| compound | system | theory | remark | result |
|---|---|---|---|---|
| inward diffusion of N at hexagonal MoSi2(10-11) terminated by Si | 9.8 at./nm² of adsorbed N (7 per simulation cell), weakest-bound atom migrating from the shallower (≤ 2.15 Å) to the deeper (2.15–4.3 Å) subsurface region, most stable site in each, others as surface spectators | RPBE + harmonic transition-state theory on rescaled rev-vdW-DF2 geometries and vibrations | not checked against measurements; the layer reconstructs the surface, and other reconstructions may be lower; a whole plane shifted sideways, so it may depend on the slab's size | log₁₀ rate constant (s⁻¹) at 200 °C -14.6; log₁₀ rate constant (s⁻¹) at 300 °C -9.8; log₁₀ rate constant (s⁻¹) at 400 °C -6.4 |
| inward diffusion of C at the Si/Ti-terminated C54-TiSi2(131) surface | axes a < b < c, 1.4 C atoms/nm², from its most stable site up to 2.15 Å deep to that 2.15 to 4.3 Å deep | BEEF-vdW + harmonic transition-state theory on rescaled rev-vdW-DF2 geometries and vibrations | not checked against measurements; a host atom moved far off its site | log₁₀ rate constant (s⁻¹) at 200 °C -2.1; log₁₀ rate constant (s⁻¹) at 300 °C 0.5; log₁₀ rate constant (s⁻¹) at 400 °C 2.4 |
| inward hopping of S atoms at the Ti5Si3(0001) surface with Si/Ti termination | sulfur coverage 2.1 nm⁻², from the most favorable site on the surface to the most favorable one at most 2.15 Å beneath it | BEEF-vdW + harmonic transition-state theory on rescaled rev-vdW-DF2 geometries and vibrations | not checked against measurements | log₁₀ rate constant (s⁻¹) at 200 °C -20.4; log₁₀ rate constant (s⁻¹) at 300 °C -14.7; log₁₀ rate constant (s⁻¹) at 400 °C -10.6 |
| amorphous phase of InGaZnO4 | reaction In-O + H2 → In-H + H-O of one molecule with one In-O bond, one representative site: d(In–O) = 2.26 Å, attacked In neighbors 6 O, leaving O neighbors 2 Zn + 2 In, ∠In–O–X = 90°, 99°, 132° from this bond | transition-state theory on r²SCAN+rVV10 | not checked against measurements; a learned potential made the glass; the search is unsure in glasses with a metal; reducing the cations instead may be far more favourable; no tunnelling or back reaction | log10 of the first-order rate constant in s⁻¹ at 400 °C for a molecule adjacent to the bond 7.1; common logarithm of the rate per bond in s⁻¹ at sorption equilibrium with 1 bar of gas at 400 °C -6.2; log10 of the first-order rate constant in s⁻¹ at 900 °C for a molecule adjacent to the bond 9.3; common logarithm of the rate per bond in s⁻¹ at sorption equilibrium with 1 bar of gas at 900 °C -0.8 |
| inward diffusion of Si at the Al-terminated γ-TiAl(110) surface | indices of the four-atom cell, 1.5 Si atoms/nm², from its most stable site on the surface to that up to 2.15 Å deep | rev-vdW-DF2 + harmonic transition-state theory | not checked against measurements; metastable, as a structure with a displaced host atom lies lower; a whole plane shifted sideways, so it may depend on the slab's size; a lower route may have been missed; rough, as the saddle is mainly a motion of other atoms; the saddle leads to a state with a displaced host atom | log₁₀ rate constant (s⁻¹) at 200 °C -8.4; log₁₀ rate constant (s⁻¹) at 300 °C -4.8; log₁₀ rate constant (s⁻¹) at 400 °C -2.3 |
| inward migration of atomic nitrogen at the (100) surface of molybdenum | 1.3 N atoms/nm², from the lowest-energy site within 2.15 Å below the surface to the lowest-energy site at a depth of 2.15–4.3 Å | BEEF-vdW + harmonic transition-state theory on rescaled rev-vdW-DF2 geometries and vibrations | the same calculation in rev-vdW-DF2 missed its lab check; run without spin, though it may be magnetic | log₁₀ rate constant (s⁻¹) at 200 °C -2.1; log₁₀ rate constant (s⁻¹) at 300 °C 0.6; log₁₀ rate constant (s⁻¹) at 400 °C 2.4 |
| a-SiO2 with OH:Si = 1:6 (Si36O75H6 cell) | reaction Si-O + H2S → Si-SH + H-O of one molecule with one Si-O bond, single reaction site picked for a low TS: breaking bond 1.61 Å, first shell of attacked Si 4 O, first shell of leaving O 2 Si, angle at leaving atom 140° | transition-state theory on r²SCAN+rVV10 | not checked against measurements; the glass is a bond-switching model; may be several orders of magnitude too high; the highest of 2 saddles; rough, as the saddle's unstable mode wasn't resolved; no tunnelling or back reaction | log10 of the first-order rate constant in s⁻¹ at 25 °C for a molecule adjacent to the bond -16.6; common logarithm of the rate per bond in s⁻¹ at sorption equilibrium with 1 bar of gas at 25 °C -16.7 |
| inward diffusion of O at the stepped Ir(211) surface | the most weakly bound atom of an adsorbed layer of 15.1 O atoms/nm² (11 per cell), with the others left on the surface, from its most stable site up to 2.15 Å deep to that 2.15 to 4.3 Å deep | BEEF-vdW + harmonic transition-state theory on rescaled rev-vdW-DF2 geometries and vibrations | not checked against measurements | log₁₀ rate constant (s⁻¹) at 200 °C -25.9; log₁₀ rate constant (s⁻¹) at 300 °C -19.1; log₁₀ rate constant (s⁻¹) at 400 °C -14.2 |
| inward hopping of C atoms at the NiSi(010) surface with Ni/Si termination | b < a < c convention, C at 1.7 atoms/nm², from its ground-state adsorption site into its ground-state site within 2.15 Å | RPBE + harmonic transition-state theory on rescaled rev-vdW-DF2 geometries and vibrations | not checked against measurements; the saddle leads to a state with a displaced host atom | log₁₀ rate constant (s⁻¹) at 200 °C -1.5; log₁₀ rate constant (s⁻¹) at 300 °C 1.1; log₁₀ rate constant (s⁻¹) at 400 °C 2.9 |
| amorphous phase of GeSe2 | reaction Se-Se + HCl → Se-Cl + H-Se of one molecule with one Se-Se bond, at one typical 2.35 Å bond, attacked Se bonded to 1 Se and 1 Ge, leaving Se bonded to 1 Se and 1 Ge at 99° to the bond | transition-state theory on r²SCAN+rVV10 | not checked against measurements; a learned potential made the glass; other bonds change too; may be several orders of magnitude too high; rough, as the saddle's unstable mode wasn't resolved; no tunnelling or back reaction | log10 of the first-order rate constant in s⁻¹ at 25 °C for a molecule adjacent to the bond -15.7; common logarithm of the rate per bond in s⁻¹ at sorption equilibrium with 1 bar of gas at 25 °C -15.9 |
| amorphous phase of La2Si2O7 | reaction La-O + H2 → La-H + H-O of one molecule with one La-O bond, for cleavage of one 2.36 Å bond chosen for its low transition- and final-state energies, with attack on La bound to 7 O and the leaving O bridging 3 La at 109° and 110° to the cleaved bond | transition-state theory on r²SCAN+rVV10 | not checked against measurements; a learned potential made the glass; may be several orders of magnitude too high; the search is unsure in glasses with a metal; includes the molecule's move from another atom, where it may react more easily; the attacked bond doesn't fully break; no tunnelling or back reaction | log10 of the first-order rate constant in s⁻¹ at 25 °C for a molecule adjacent to the bond 8.7 |
| outward diffusion of H at the Al/Ru-terminated RuAl(110) surface | the most weakly bound atom of an adsorbed layer of 10.5 H atoms/nm² (8 per cell), with the others left on the surface, from its most stable site up to 2.15 Å deep to that on the surface, no tunneling | r²SCAN+rVV10 + harmonic transition-state theory on rescaled rev-vdW-DF2 geometries and vibrations | not checked against measurements; the slab may have a lower magnetic state | log₁₀ rate constant (s⁻¹) at 200 °C 12.8; log₁₀ rate constant (s⁻¹) at 300 °C 12.9; log₁₀ rate constant (s⁻¹) at 400 °C 13.0 |
| inward O diffusion at the FM Co(0001) surface | 4.2 at./nm² of adsorbed O (2 per simulation cell), weakest-bound atom migrating from the shallower (≤ 2.15 Å) to the deeper (2.15–4.3 Å) subsurface region, most stable site in each, others as surface spectators | r²SCAN+rVV10 + harmonic transition-state theory on rescaled rev-vdW-DF2 geometries and vibrations | not checked against measurements; a lower route may have been missed | log₁₀ rate constant (s⁻¹) at 200 °C -1.3; log₁₀ rate constant (s⁻¹) at 300 °C 1.1; log₁₀ rate constant (s⁻¹) at 400 °C 2.9 |
| outdiffusion of oxygen at the ZrSi2(021) surface with Si termination | axes c < a < b, 1.6 O atoms/nm², from the most stable site within 2.58 Å below the surface to the most stable surface site | r²SCAN+rVV10 + harmonic transition-state theory on rescaled rev-vdW-DF2 geometries and vibrations | not checked against measurements; a lower route may have been missed | log₁₀ rate constant (s⁻¹) at 200 °C 2.8; log₁₀ rate constant (s⁻¹) at 300 °C 4.5; log₁₀ rate constant (s⁻¹) at 400 °C 5.8 |
| inward migration of atomic hydrogen at the (111) surface of palladium | 6 H per cell (10.1 nm⁻²), the most weakly bound one diffusing from its most stable site in the first 2.15 Å to the most stable site 2.15–4.3 Å below the surface while the others stay on the surface, no tunneling | r²SCAN+rVV10 + harmonic transition-state theory on rescaled rev-vdW-DF2 geometries and vibrations | not checked against measurements | log₁₀ rate constant (s⁻¹) at 200 °C 9.8; log₁₀ rate constant (s⁻¹) at 300 °C 10.3; log₁₀ rate constant (s⁻¹) at 400 °C 10.6 |
| inward hopping of N atoms at the CoSi(100) surface with Co/Si termination | 5.1 at./nm² of adsorbed N (4 per simulation cell), weakest-bound atom migrating from the shallower (≤ 2.15 Å) to the deeper (2.15–4.3 Å) subsurface region, most stable site in each, others as surface spectators | r²SCAN+rVV10 + harmonic transition-state theory on rescaled rev-vdW-DF2 geometries and vibrations | not checked against measurements; the slab may have a lower magnetic state; magnetic, but relaxed without spin; the saddle leads to a state with another adatom moved | log₁₀ rate constant (s⁻¹) at 200 °C -15.7; log₁₀ rate constant (s⁻¹) at 300 °C -10.7; log₁₀ rate constant (s⁻¹) at 400 °C -7.1 |
| carbon diffusion from below toward the Ru(10-11) surface | 1.5 C/nm², subsurface (≤ 2.15 Å deep) → surface, most stable site of each | rev-vdW-DF2 + harmonic transition-state theory | this method missed its lab check | log₁₀ rate constant (s⁻¹) at 200 °C 12.6; log₁₀ rate constant (s⁻¹) at 300 °C 12.7; log₁₀ rate constant (s⁻¹) at 400 °C 12.7 |
| silicon (amorphous, hydrogenated, 10 at.% H, cell formula H12Si108) | reaction Si-H + HCl → Si-Cl + H2 of one molecule with one Si-H bond, d(Si–H) = 1.49 Å for a single typical bond, attacked Si: 2 H, 2 Si, leaving H: 1 Si | transition-state theory on r²SCAN+rVV10 | not checked against measurements; a learned potential made the glass; may be several orders of magnitude too high; no tunnelling or back reaction | log10 of the first-order rate constant in s⁻¹ at 25 °C for a molecule adjacent to the bond 12.0 |